Q: What does r²SCAN+rVV10 give for monoclinic Zn₂SnO₃(CO₃) [P2/m]?
A: The cell volume per atom is 11.0 A^3/atom.